(112)-oriented MgSn4Te5 surface in I4/m, #87 by r2SCAN+rVV10 -> surface energy γ 0.36 J/m2
(112)-oriented Ti2TaB4 surface in Imm2, #44 by r²SCAN -> surface energy γ 3.24 J/m2
(111)-oriented MgAs4 surface in P2_1/c, #14 by r²SCAN -> surface energy γ 0.58 J/m2
(331)-oriented ErZrRuIr surface in F-43m, #216 by r²SCAN -> surface energy γ 2.05 J/m2